## Ir(C2H5)Cl2* + H* -> IrCl2* + C2H6* on Ir (111)
rev-vdW-DF2 results
Ir–C distance in the transition state, breaking bond: 2.19 Å
C-H bond length in the transition state (forming bond): 1.53 Å
magnitude of the TS imaginary frequency with the slab atoms held fixed: 716 cm^-1
q_Bader(ads) at the TS: -0.20 e
zero-point vibrational energy correction to the forward reaction barrier: -0.01 eV